compound  case  theory  remark  Fermi-referenced Mo 3d5/2 XPS binding energy calibrated to a single measured peak [eV]  molybdenum 3d5/2 core-electron binding energy shift (ΔCEBE) from the same level in the substrate [eV]
clean Mo(110)  surface Mo atom (bonded to 10 Mo, and to F of the adsorbate; level with the adsorbate-free surface's top heavy atom; one of 6 alike) beside reacted NF3 (split into N (on Mo) and 3 × F (on Mo)), coverage 0.89 per nm²  PBEsol ΔSCF on r2SCAN+rVV10 geometries  its lab check passed, but had no case like this; other products may be lower  227.82  -0.07